With PBEsol, we obtain for MgCdZn$_{2}$Te$_{4}$ (P3m1, #156) a m$_{h}$* (harmonic average over directions) of 0.255 m₀, a modulus of rigidity (Hill average) of 16.43 GPa, a Young's modulus (Voigt–Reuss–Hill average) of 43.73 GPa, a C11 of 65.39 GPa and a C12 of 32.79 GPa.

Calculations on Sr$_{2}$AlBiO$_{6}$ (I4/m, #87) with r2SCAN yield a calculated direct gap E$_{g}$,dir of 1.304 eV.

With PBEsol, we obtain for Gd$_{2}$N (R$\bar{3}$m, #166) an electronic density of states near the Fermi level (within about 0.2 eV) of 0.815 states/eV per atom, an avg. Fermi velocity v$_{F}$ of 2.649 10⁵ m/s, a spin polarization P close to the Fermi level of -50.85 % and a highest spin moment of any atom of 7.004 μB.

With r2SCAN, we obtain for InAlMo$_{2}$O$_{8}$ (P$\bar{3}$m1, #164) (under biaxial strain of -0.5% in the (0001) plane) an ε$_{zz}$ (z normal to the (0001) plane) of 0.571 %.

With PBEsol, we obtain for InGa$_{4}$P$_{2}$As$_{3}$ (R3m, #160) (remark: without LO-TO splitting) a highest optical phonon frequency at Γ of 366 cm^-1.

Calculations on BaSrCuO2Se (I4/mmm) (+1% biaxial strain in the (001) plane) with PBEsol yield an electronic density of states near the Fermi level (within about 0.4 eV) of 0.373 states/eV per atom, a strain-induced change in total energy of 2.401 meV atom⁻¹ and a mean in-plane stress σ$_{∥}$ (positive = tensile) of 1.968 GPa.

With PET-MAD-S 1.6 (machine-learned potential), we obtain for B$_{5}$P$_{2}$As$_{2}$Sb (R3m, #160) a bulk elastic modulus of 138 GPa.

Calculations on Ga$_{2}$AlAs$_{2}$Sb$_{5}$ (R3m, #160) with PBEsol yield an electronic density of states near the Fermi level (within about 0.2 eV) of 0.140 states/eV per atom.